Simulation summary

formula	system	theory	remark	ICOHP(Cl-Zn), mean for added Cl bonded to 2 Zn [eV]	ICOBI-derived mean bond order of Cl–Zn bonds formed by added Cl having 2 Zn in the first coordination shell
hydroxylated wurtzite ZnO(0001) with 5.6 bridging OH per nm², after replacing 5.5 OH per nm² by Cl	surface area of 1.08 nm² per cell	r2SCAN+rVV10	from a provisional projection; the polar slab has an unscreened field	-1.52	0.24